compound	space group	theory	calculated VBM–CBM gap [eV]
PuOsGeH2	Cmcm	hybrid DFT (HSE06)	0.00